DFT results

| Crystal | Symmetry | Functional | Mean atomic volume [Å3/atom] |
|---|---|---|---|
| Pb3As2 | R-3m | rev-vdW-DF2 | 28.1 |